{"formula": "h-BN", "case": "Si_B-Vac_B complex, defect charge -3, spin quantum number S = 1/2, quasi-C1 symmetry, lattice fixed at experiment", "xc": "DFT-HSE06", "net spin on all the B atoms [electrons]": 0.16, "net spin on all the N atoms [electrons]": 0.28, "net spin on all the Si atoms [electrons]": 0.55}